{"compound": "diamond cubic Si", "space_group": "Fd-3m", "system": "In on Si's site next to interstitial O, charge +1, Cs symmetry, local vibrational mode: the highest of 2, an asymmetric Si-O-Si stretch", "method": "RPBE at r²SCAN's lattice", "remark": "the structure may be metastable in r2SCAN", "harmonic frequency calculated in the 64-atom host supercell with one k-point [1/cm]": 911}
{"compound": "alpha-quartz SiO₂", "system": "B–N complex (BSi–NO), charge +1, C1 symmetry, local vibrational mode: the 3rd highest of 3, shared by the defect's N and B, in a phonon gap", "method": "RPBE at r²SCAN's lattice", "remark": "its lab check passed, but had no case like this", "ω_harm [1/cm]": 977}